Calculated properties

## Pt at the Σ13 (510)[001] symmetric tilt grain boundary in bcc Mo, substituting for Mo 2.2 Å from the boundary plane, one solute atom per 0.76 nm²
r²SCAN results
remark: this method missed its lab check
impurity segregation energy with respect to the substitutional position in bulk Mo (negative = attractive): -0.87 eV

## ZrSiO4 in I41/amd, La on Zr's site next to a vacancy of O, charge 0, spin 1/2, about Cs symmetry, nucleus: Zr with 7 O at 2.06 to 2.26 Å, 3.17 Å from the atom with the most spin
DD-PBE0 on HSE06 geometries results
remark: this charge is never the stable one; the isotropic part is numerically unsure by about 3 MHz; the isotropic part lacks core polarization
⁹¹Zr isotropic hyperfine coupling constant: 4.99 MHz

## the aqueous equilibrium [Rh(H2O)6]³⁺ + C6H4N3⁻ ⇌ [Rh(C6H5N3)(OH)(H2O)4]²⁺ + H2O, ligand, in any protonation state: benzotriazole
ωB97M-V/SMD//B3LYP-D4 with 12 explicit outer waters results
remark: this method missed its lab check; the method's mean absolute error on like measurements is 2.5 log units
log10 of the association constant at 25 °C: 13.4
standard Gibbs free energy change for the reaction at 25 °C: -76.3 kJ/mol

## a-In–Ga–Zn–O with cation ratio In:Ga:Zn = 1:1:4, Zn atom (bonded to 5 O; to 4 O without the defect; 3.98 Å from the defect) at an O vacancy (charge +2; the missing O was bonded to 4 Zn; nearest metals Zn at 1.9 Å, Zn at 2.0 Å, Zn at 2.2 Å, Zn at 2.5 Å and Zn at 3.4 Å)
HSE06 on r2SCAN geometries results
remark: such values missed their lab check; a learned potential made the glass; includes a lasting rearrangement of the glass
⁶⁷Zn quadrupole coupling C_Q (eQV_zz/h): 14.1 MHz